DFT results

an O vacancy with added H near the interface of orthorhombic Hf0.5Zr0.5O2(100) on amorphous SiO2 (3.0 Å from interface 1, on the orthorhombic Hf0.5Zr0.5O2 side) was studied in HISS (remark: one site in one model; includes a wider rearrangement of the stack; the same calculation in HSE06 missed its lab check), where its (0/-1) charge transition level above the VBM of orthorhombic Hf0.5Zr0.5O2 equals 5.94 eV.

an O vacancy with added H near the interface of orthorhombic Hf0.5Zr0.5O2(100) on amorphous Al2O3 (0.7 Å into the amorphous Al2O3 from interface 1) was studied in r²SCAN (remark: one site in one model; a metastable level in HSE06; the passivant doesn't stay bonded at the defect; the same calculation in HSE06 missed its lab check), where its (+2/+1) charge transition level above the VBM of orthorhombic Hf0.5Zr0.5O2 equals 0.61 eV.